Computed values

With HSE06, we obtain for interstitial carbon (Cᵢ) in zinc-blende gallium(III) phosphide (space group #216) (in the lowest form on its migration path) (remark: not checked against measurements) a relaxation volume (charge +2, Fermi level at the valence band top) of 15.5 Å³ and a relaxation volume (charge +2, Fermi level at the conduction band bottom) of 9.0 Å³.
Calculations on one F atom on freestanding h-BN monolayer with a V_B defect having its 3 rim sites occupied by substitutional O with HSE06-D3(BJ) on r²SCAN+rVV10 geometries (remark: barely checked against measurements) yield a binding energy (at its deepest site, against the free atom, positive if bound) of 1.23 eV, an energy relative to ½ F2 (at its deepest site) of -0.47 eV and an energy relative to an adatom on the pristine sheet (at its deepest site) of -0.14 eV.
Calculations on (110) cleavage of zirconium trialuminide (space group #139) (D023 structure, a cut that shares one atomic plane's atoms between the two sides, with Al outermost on both sides) with r2SCAN (remark: r2SCAN probably overstates the clean faces' magnetism; this cut was chosen for its relaxed work, and a flat one may break fewer bonds) yield a traction (at a rigid opening of 0.15 Å) of 11.7 GPa, a traction (at a rigid opening of 0.3 Å) of 18.8 GPa, a traction (at a rigid opening of 0.45 Å) of 22.7 GPa, a traction (at a rigid opening of 0.6 Å) of 24.3 GPa, a traction (at a rigid opening of 0.66 Å) of 24.4 GPa and a traction (at a rigid opening of 0.8 Å) of 23.9 GPa.
Calculations on the etch step (*N)SiF3 + HF(g) + NH3(g) → *NH + NH3(g) + SiF4(g) (HF breaking the last Si-N back bond, with NH3 as the proton's relay; once the site has reacted with 2 HF; the site also has a dative bond to *NH2) on β-Si3N4(10-10) with 4.5 NH2 and 4.5 NH per nm² (1.32 nm² cell) with r²SCAN+rVV10 yield a change in the cell's outward dipole (after the step, with any gaseous product gone, from the surface before the step) of 0.22 e Å.
With r²SCAN with HSE06 band edges, we obtain for a carbon dopant on a boron site (C_B) in Al₇BN₈ (space group #8) (an ordered alloy, in the growth that favours it most, with chemical potentials relative to the elements of 0 eV for C and -1.72 eV for B) (remark: the host itself is unstable; the chemical potentials are unsure; not checked against measurements) a formation energy with Fermi level at valence band top (charge -2) of 11.18 eV.
With r2SCAN, we obtain for an O vacancy near the interface of a Hf₀.₅Zr₀.₅O₂ and SiO₂ bilayer on Si(001), Hf₀.₅Zr₀.₅O₂ outermost (2.6 Å into the amorphous SiO2 from interface 4, the lower (001) face of Si against SiO2, at a site bonded to 2 Si) (remark: one site in one model; one charge is only metastable; includes a wider rearrangement of the stack; not converged with the cell's size; the same calculation in HSE06 missed its lab check) a transition level above valence band of Si (+2/+1) of 0.80 eV, a transition level above valence band of Si (+2/0) of -0.19 eV and a transition level above valence band of Si (+1/0) of -1.18 eV.
Calculations on interstitial C near the SiO₂/4H-SiC interfaces on both polar faces (model 3) (0.9 Å into the amorphous SiO2 from interface 1, the Si face, (0001), of 4H-SiC against SiO2, bonded to 1 C + 1 H at charge +2, bonded to 1 C + 1 H + 1 Si at charge -2) with HSE06 (remark: one site in one model; the defect moves or rebonds away from this site; this method missed its lab check) yield a transition level above valence band of 4H-SiC (+2/+1) of 0.41 eV, a transition level below conduction band of 4H-SiC (+2/+1) of 2.72 eV, a transition level above valence band of amorphous SiO2 (+2/+1) of 2.96 eV, a transition level below conduction band of amorphous SiO2 (+2/+1) of 4.51 eV, a transition level above valence band of 4H-SiC (+1/0) of 0.99 eV and a transition level below conduction band of 4H-SiC (+1/0) of 2.15 eV.
Calculations on layered hexagonal ZnS doped with 16.7 cat% Mg, held flat (stress-free, one quasi-random Zn40Mg8S48 cell) with r²SCAN+rVV10 (remark: not checked against measurements) yield a lattice constant a of 3.997 Å and a lattice constant c of 5.695 Å.
Calculations on SiH₂I₂/Si-covered δ-Ni₂Si(100) (b < a < c, Ni-terminated, 13.4 Si/nm²) (1.05 nm² cell) with optB88-vdW//rev-vdW-DF2 (remark: the same calculation in rev-vdW-DF2 missed its lab check on clean surfaces) yield an adsorption energy (negative if bound) of -0.73 eV.
Calculations on a Zn atom (bonded to 4 O; 2.89 Å from the defect) at interstitial H (charge +1; as a hydroxyl; nearest metals Zn at 2.5 Å, Ga at 2.5 Å, Zn at 2.6 Å, Zn at 2.9 Å and Zn at 3.1 Å) in Ga-Zn-O in the amorphous phase (Ga:Zn at. ratio 1:2) with r2SCAN (remark: such values missed their lab check; a learned potential made the glass; the sign means little, as η is near 1) yield a quadrupole coupling C_Q of ⁶⁷Zn of -22.5 MHz and a field-gradient asymmetry η of 0.93.
Calculations on a C atom (in C2H5Al; bonded to 3 H and C) of the adsorbed product of the step O-H* + O-AlEt2* → (O)2AlEt* + C2H6 (earlier: AlEt3 monomer binds at O-H and loses Et as C2H6) on hydroxylated hexagonal La₂O₃(0001) with a surface OH concentration of 10.0 × 10¹⁴ cm⁻² (coverage 0.83 per nm²) with r²SCAN on r²SCAN+rVV10 geometries (remark: one of several forms of this termination; the surface is metastable, as it has a lower form; the product may have lower forms; a little less sure, as it converged slowly) yield a Bader charge of C (with the core hole, counting its charge) of -1.07 e and an adsorbate's gain of Bader electrons with the core hole (which overstates the charge transfer) of 0.08.
Calculations on interstitial magnesium (Mgᵢ) in wurtzite aluminum nitride (neutral, 1e20 defects/cm³, 300 K, relaxation-time approximation) with HSE06 (partly with r²SCAN force constants) + T-matrix and Boltzmann transport (remark: the same calculation in r2SCAN missed its lab check) yield a phonon frequency (below which 50% of the heat is carried) of 2.6 THz and a phonon mean free path (below which 50% of the heat is carried) of 890 nm.
With r²SCAN+rVV10 with HSE06 band edges, we obtain for a lead dopant on an arsenic site (Pb_As) in arsenic(III) selenide (space group #12) (on the 4i site with 3 Se neighbours at a mean 2.47 Å, in the growth that favours it most, with chemical potentials relative to the elements of -1.33 eV for Pb and -0.31 eV for As) (remark: not checked against measurements) a formation energy with Fermi level at valence band top (charge -1) of 0.65 eV and a formation energy with Fermi level in mid gap of 0.12 eV.
With r2SCAN, we obtain for cleavage on the (10-10) plane of MoP (space group P-6m2) (WC-type structure, cut between atomic planes 1.87 Å apart, with P outermost on one side and Mo on the other) (remark: r2SCAN probably overstates the clean faces' magnetism) a traction (at a rigid opening of 0.15 Å) of 21.8 GPa, a traction (at a rigid opening of 0.3 Å) of 33.7 GPa, a traction (at a rigid opening of 0.45 Å) of 38.5 GPa, a traction (at a rigid opening of 0.54 Å) of 39.2 GPa, a traction (at a rigid opening of 0.6 Å) of 38.9 GPa and a traction (at a rigid opening of 0.8 Å) of 35.6 GPa.
With r2SCAN, we obtain for the 11 O atoms (those within 4 Å of the defect) at interstitial H (charge -1; as H on metal; nearest metals Ga at 1.6 Å, Zn at 2.1 Å, Ga at 2.9 Å, Zn at 3.0 Å and Zn at 3.3 Å) in Ga-Zn-O in the amorphous phase (Ga:Zn at. ratio 1:1) (remark: not checked against measurements; a learned potential made the glass; usually not the lowest form at this charge; without the cell's charged background, about 0.2 eV higher per unit of positive charge) a mean initial-state O 1s binding-energy shift (relative to the same atoms without the defect) of -0.17 eV.
Calculations on Co adsorbed on free-standing monolayer 1T-HfS₂ with dielectric-dependent range-separated hybrid r²SCAN (remark: such values missed their lab check) yield a transition level above valence band (+2/+1) of 0.48 eV, a transition level below conduction band (+2/+1) of 2.57 eV and a transition level relative to the vacuum level (+2/+1) of -7.01 eV.
Calculations on B at the Σ17 (410)[001] symmetric tilt grain boundary in fcc Cu (substituting for Cu 1.1 Å from the boundary plane, one solute atom per 0.79 nm²) with r2SCAN (remark: this method missed its lab check) yield a segregation energy from an interstitial site in bulk Cu (negative if bound) of -0.96 eV.
With RPBE//r²SCAN+rVV10, we obtain for the reaction HF(g) → F(surface) + 1/2 H2(g) on initially unpassivated gold (111) surface with fluorine adsorbed to an areal density of 1.1 atoms/nm² (0.87 nm² cell) (remark: r2SCAN+rVV10 missed its lab check) a mean reaction energy (from zero up to this coverage) of 1.33 eV.
Calculations on the gas-phase dissociation Co(CO)2(NO)(PMe3) → Co(CO)2(NO) + PMe3 with B2GP-PLYP-D3(BJ)//ωB97X-D3(BJ) (remark: not checked against measurements) yield a bond dissociation energy at 0 K of 2.05 eV.
Calculations on an O vacancy near the interface of amorphous Al2O3 on ZnO(11-20) (1.3 Å into the amorphous Al2O3 from interface 2, at a site bonded to 2 Al + 1 Zn) with HSE06 (remark: one site in one model) yield a net spin moment (charge state +2) of 0.00 μB and a shortest distance across the vacancy, Al-Zn (charge state +2) of 3.21 Å.
Calculations on the removal of one surface atom as CH2(g) on hydrogen-terminated diamond(100) (2×1), a single H on every dimer atom, after 2.0 HF per nm² have adsorbed (1.01 nm² cell) with RPBE//r²SCAN+rVV10 (remark: not checked against measurements; a rebuilt layer, which a real surface needn't reach; an upper bound) yield a removal energy (at the easiest site found, with any ligands taken from the surface) of 5.05 eV.
Calculations on B bound to the Al vacancy in AlNTi₂ (space group #194) (B next to 6 Al and 6 Ti) with RPBE on rescaled r²SCAN geometries (remark: not checked against measurements) yield a binding energy of interstitial B to the vacancy (positive if they attract, without zero-point energy) of 1.74 eV and a binding energy of interstitial B to the vacancy (positive if they attract, with zero-point energy from r2SCAN) of 1.79 eV.
Calculations on an osmium dopant on a zirconium site (Os_Zr) in zirconium disilicide (space group #63) (rich limits set by the pure elements or spontaneous vacancies, ignoring other compounds) with RPBE on r²SCAN geometries (remark: not checked against measurements) yield a solution energy (Zr-rich, Os from bulk Os) of 2.95 eV and a solution energy (Si-rich, Os from bulk Os) of 1.29 eV.
Calculations on the SiF-Si + NH₂O⁻ reaction in water (Si–Si cleavage, (111)-like corner of the H-capped Si10 cage) (3 further explicit waters, etchant at 1 mol/L, associative path) with ωB97M-V/SMD//B3LYP-D4 (remark: this method missed its lab check) yield an electronic energy of the reactant complex relative to the separated reactants of -30.6 kJ/mol, an electronic energy of the first transition state relative to the separated reactants (Si-O forms) of -28.0 kJ/mol, an electronic energy of the first intermediate relative to the separated reactants (adduct) of -92.4 kJ/mol, an electronic energy of the second transition state relative to the separated reactants (Si-O forms and Si-Si breaks) of -39.2 kJ/mol, an electronic energy of the second intermediate relative to the separated reactants (with the bond broken and a new group on the center) of -55.9 kJ/mol and an electronic energy of the third transition state relative to the separated reactants (H transfer) of -44.1 kJ/mol.
Calculations on a surface Si atom (bonded to 3 Si, and to Si of the adsorbate; 1.9 Å below the adsorbate-free surface's top heavy atom) beside reacted SiF2 (turned into ClF2Si (with Cl from the slab, on Si)) on Cl/Si(100)-(2×1) (1 ML, one Cl per dimer atom) (coverage 0.85 per nm²) with r²SCAN+rVV10 (remark: other products may be lower) yield a shortest bond length Si-Si of 2.36 Å, a longest bond length Si-Si of 2.42 Å and a bond length Si-Si (to the adsorbate) of 2.33 Å.
With PBEsol on r²SCAN+rVV10 geometries, we obtain for a shorted parallel-plate capacitor made of (0001)-oriented WZ Zn₀.₆₇Mg₀.₃₃O and (001)-oriented, iridium-terminated IrAl electrodes (8 cation planes thick, ordered alloy with zigzag chains of the rarer cation, CsCl-type IrAl strained to fit the film, abrupt single-domain model) (remark: not checked against measurements; the electrode is strained by up to 6.2%; a band edge is near the Fermi level in r2SCAN+rVV10, so carriers may spill into the film) an out-of-plane electric field in the film (negative if it opposes the polarization) of 4.0 MV/cm.
Calculations on N₂ adsorbed on the hydroxylated (010) surface of β-Ga₂O₃ bearing 5.8 terminal OH/nm² and 5.8 bridging OH/nm² (coverage 0.73 per nm², intact) with HSE06-D3//r²SCAN+rVV10 (remark: not checked against measurements) yield an adsorption energy (negative if bound) of -0.19 eV.
With DD-r²SCAN, we obtain for a technetium dopant on a silicon site (Tc_Si) in α-quartz silicon dioxide (space group #154) (net spin 3 μB at charge -2 and 4 μB at charge -3, in a metastable form at charge -2) (remark: an unsure charge correction; such values missed their lab check) a relaxation energy (charge -2, from the geometry of charge -3) of 1.56 eV, a Huang Rhys factor (charge -2, from the geometry of charge -3) of 52, an effective phonon energy (charge -2, along the -2/-3 configuration coordinate) of 25 meV, a relaxation energy (charge -3, from the geometry of charge -2) of 1.56 eV, a Huang Rhys factor (charge -3, from the geometry of charge -2) of 55 and an effective phonon energy (charge -3, along the -2/-3 configuration coordinate) of 23 meV.
With HSE06 (partly with r²SCAN force constants) + T-matrix and Boltzmann transport, we obtain for a titanium dopant on an indium site (Ti_In) in hexagonal indium(III) nitride (charge +1, no free-carrier scattering, 1e20 defects/cm³, 300 K, relaxation-time approximation) (remark: the same calculation in r2SCAN missed its lab check on dopants that give free carriers; the defect's scattering is probably a little low; from a small supercell, whose images affect the defect strongly) a phonon frequency (below which 50% of the heat is carried) of 1.7 THz and a phonon mean free path (below which 50% of the heat is carried) of 500 nm.
Calculations on a Ga atom (bonded to 4 O; 3.68 Å from the defect) at an O vacancy holding one H (charge -1; as H on metal; the missing O was bonded to 2 In and 2 Ga; nearest metals In at 1.8 Å, Ga at 2.0 Å, In at 2.1 Å, Ga at 2.5 Å and Ga at 3.7 Å) in amorphous In-Ga oxide (In:Ga = 1:2) with r2SCAN (remark: not checked against measurements; a learned potential made the glass; metals trap two of the electrons, and in HSE06 such forms are almost never as stable as charge +1; without the cell's charged background, about 0.2 eV higher per unit of positive charge; with the core hole its sign may differ) yield an initial-state Ga 1s binding-energy shift (relative to its element's mean in the defect-free film) of 0.00 eV and an initial-state Ga 1s binding-energy shift (relative to the same atom without the defect) of 0.02 eV.
With ωB97M-V with measured sublimation enthalpies, we obtain for the reaction Ni(Me-amd)2(g) + 2 HCHO(g) → Ni(s) + 2 C2H2(g) + 4 HCN(g) + 2 CO(g) + 7 H2(g) (Me-amd: N,N'-dimethylacetamidinate) (remark: this method missed its lab check) a reaction enthalpy at 298 K of 9.21 eV.
With r²SCAN+rVV10, we obtain for a single Zr adatom at a close-packed step of Ag(100) (remark: this method missed its lab check on metal adatoms; functionals disagree on its spin; one such structure, met by chance) an adsorption energy from the free atom, once it has entered or rearranged the surface of -4.363 eV.